Computed values

Q: What does ωB97M-V without VV10//ωB97X-D3(BJ) give for gaseous Zn(OiPr) (name: isopropoxozinc)?
A: The dipole moment μ is 1.33 D.

Task: estimate the RPBE//rev-vdW-DF2 result for the reaction Al(CH3CH(CH2)CH3)3* + Co(tmeda)Cl2* → Al(CH3CH(CH2)CH3)3Cl* + Co(tmeda)Cl* on Al/Co-terminated CoAl(110) (tmeda: tetramethylethylenediamine) (remark: may include the slab's own magnetism; only an estimate, as no saddle converged).
Answer: E_act vs. separately adsorbed reactants 1.02 eV

Q: What does r2SCAN ΔSCF on r2SCAN+rVV10 geometries give for a surface N atom (bonded to 5 Ti, and to N of the adsorbate; level with the adsorbate-free surface's top heavy atom) beside reacted NF3 (split into N (on N and Ti) and 3 × F (on Ti)) on clean TiN(100) (at a coverage of 0.86/nm²) (remark: its lab check passed, but had no case like this; other products may be lower)?
A: The N 1s core-level binding energy (CLBE, Fermi-level reference, aligned to one measured peak) is 398.26 eV, the N 1s CLS relative to the substrate component is 1.05 eV, the initial-state part of BE(N 1s) − BE(substrate N 1s) is 0.99 eV and the final-state (screening) contribution to the N 1s binding energy shift from the substrate line is 0.06 eV.

Task: estimate the rev-vdW-DF2 result for Al(CH3CH(CH2)CH3)Cp adsorbed on Al-terminated RuAl(100).
Answer: minimum adsorbate–surface Al–Ru distance 2.52 Å, shortest bond from adsorbate Al to surface Al 2.54 Å, minimum adsorbate–surface C–Al distance 2.22 Å, d_max(Al-C) within the adsorbate 2.15 Å and longest C-C bond length in the adsorbate 1.61 Å

Task: estimate the hybrid DFT (HSE06) result for O_i in 4H-carborundum (P63mc) (4H polytype, charge -1, spin 1/2, about Cs symmetry, nucleus: Si with 4 C at 1.87 to 1.89 Å, 2.73 Å from the atom with the most spin, mean of 2 alike) (remark: this charge is never the stable one; probably depends on the cell's size; rough, as it's sensitive to the k-mesh; the isotropic part lacks core polarization).
Answer: isotropic hyperfine constant a(²⁹Si) -18.6 MHz and silicon-29 dipolar hyperfine coupling constant (A∥ − A_iso)/2 -1.76 MHz

Q: What does optB88-vdW//rev-vdW-DF2 give for CCH2CH2CHCCH2CHC/Ir(211) (remark: the same calculation in rev-vdW-DF2 missed its lab check)?
A: The ΔE_form (ref. CH4(g) and H2(g)) is 6.13 eV.

Task: estimate the r2SCAN+rVV10//rev-vdW-DF2 result for *SiH2OH → *SiHOH + *H over Mo(110) (remark: not checked against measurements).
Answer: ΔE_rxn (species adsorbed separately) -0.47 eV

Task: estimate the DFT (r2SCAN) result for interstitial Cu in α-quartz SiO2 (P3221) (in its lowest form at each charge) (remark: not checked against measurements).
Answer: V_rel (q = +1, EF = VBM) 8.3 Å^3, Ω_rel for q = +1 with EF at the conduction-band minimum 23.2 Å^3, dE_f/dε_∥ ((001) biaxial strain, tension positive, charge state +1, EF = E_VBM) -41 meV/%, strain derivative of the defect formation energy for uniaxial stress along [100] (tensile strain positive), charge state +1, EF at the VBM, minimum over defect orientations -25 meV/% and strain coefficient of the formation energy (tension positive) for uniaxial loading along [100] with free lateral relaxation, most positive over orientations, charge +1, Fermi level at EV -2 meV/%

Task: estimate the DFT (r2SCAN) result for H_i in molybdenum monophosphide (P-6m2) (lowest-energy site, H coordinated by 3 Mo).
Answer: d_min(H-Mo) 1.88 Å and d(H–nearest ideal Mo site) 1.87 Å

Q: What does DFT (r2SCAN) give for non-polar orthorhombic (Pbcn) HfO2 with Y on 6.25% of the cation sites, compensating vacancies on 1.56% of the O sites and uncompensated vacancies on 1.56% of the O sites (fully relaxed Hf30Y2O62 supercell, one special quasi-random structure) (remark: not checked against measurements; an electronic state is unsure)?
A: The energy referenced to the polar Pca21 structure is 48.4 meV per formula unit.

Q: What does LC-ωPBE-D3(BJ)/SMD//B3LYP-D4 give for the oxidation of the Ge–Si bond in the SiGe cluster model GeH(SiH3)F-SiH3 by HO2⁻ in water (stepwise oxidation mechanism, 3 additional explicit waters, etchant concentration 1 mol/L) (remark: this method missed its lab check)?
A: The reactant-complex free energy at 25 °C, referenced to the free reactants is 12.4 kJ/mol, the ΔG for forming the first intermediate, an adduct, from the separate reactants at 25 °C is 19.8 kJ/mol, the Gibbs energy of the second intermediate relative to the separated reactants (with the bond whole, 25 °C) is 13.7 kJ/mol, the Gibbs energy of the third transition state relative to the separated reactants (Ge-O forms, Ge-Si breaks, O-O breaks and H transfer, 25 °C) is 56.4 kJ/mol and the relative Gibbs energy of the post-reaction complex (25 °C, separated reactants as zero) is -456.5 kJ/mol.

Task: estimate the rev-vdW-DF2 result for an ordered monolayer of the carboxylic acid C13H26O2 (R-COOH → RCOO* + H*, R = dodecyl, H* on a surface anion) on bare Cu2O(111) (4.84 molecules per nm², 3 per cell) (remark: this kind of calculation missed its lab check; such tilts were far too large; a non-stoichiometric surface may be more stable; not every molecule is bonded to the surface; protons moved, so the layer isn't quite the equation's product; includes a rearrangement of the surface).
Answer: mean chain tilt from the substrate normal 36 deg

Q: What does BEEF-vdW on rev-vdW-DF2 geometries give for an ordered monolayer of the thiol C4H10S (R-SH → RS* + H*, R = butyl, H* on a surface anion) on bare rutile TiO2(110) (surface density 5.23 molecules per nm², 2 in each cell) (remark: not checked against measurements; sensitive to the slab's thickness; not every molecule is bonded to the surface; protons moved, so the layer isn't quite the equation's product)?
A: The energy of reaction per attached molecule starting from the unfunctionalised substrate and the gas (negative if downhill) is -0.55 eV.

Q: What does rev-vdW-DF2 give for an ordered monolayer of the thiol C6H5F9S (R-SH → RS* + H*, R = 1H,1H,2H,2H-perfluorohexyl, H* on a surface anion) on clean (-111) surface of monoclinic HfO2 (surface density 2.29 molecules per nm², 1 in each cell)?
A: The number of gauche defects in the tails is 0 per cell, the mean number of adsorbate–substrate bonds is 2 per molecule and the bond length ⟨r(S_mol–Hf_surf)⟩ is 2.74 Å.

Q: What does PBE0-D3(BJ)//ωB97X-D3(BJ) give for gaseous ZnEt(OiPr) (name: ethyl(isopropoxo)zinc) (remark: not checked against measurements; the ion is at best metastable)?
A: The adiabatic electron affinity Eea is -0.05 eV and the VDE of the anion is 0.85 eV.

Q: What does rev-vdW-DF2 give for the ring-opening step cyclo[C(O)CCHCHCH]* -> CHCHCHCCO* on the Cu(111) surface?
A: The C···C distance in the TS, breaking bond is 2.10 Å, the transition-state imaginary-mode wavenumber with immobile slab atoms, sign dropped is 306 cm-1, the q_ads(TS), net Bader charge is -0.79 e and the ZPE(TS) − ZPE(reactant state) is -0.09 eV.